Computed values

According to r2SCAN+U, Zr3VF15 (R-3c) has a mean Bader charge (Zr) of 2.95 e, a mean Bader charge (V) of 2.18 e and a mean Bader charge (F) of -0.73 e.